Computed values

RuNiGeSi [Pmn21], -2% uniaxial strain along [100] | DFT (r2SCAN) | lattice constant a 3.034 Å | lattice constant b 5.538 Å | lattice constant c 6.323 Å | density 8.144 g/cm³ | mean distance to the nearest neighbour 2.361 Å | shortest distance from Ge to its first shell of neighbours 2.393 Å